DFT results

compound	functional	remark	segregation energy of the defect from the Al$_3$Sc lattice interior (negative = trapped at the boundary) [eV]
diffusion of the Al vacancy along the Σ5 (310)[001] symmetric tilt grain boundary in L12 Al3Sc	PBEsol	not checked against measurements	-1.08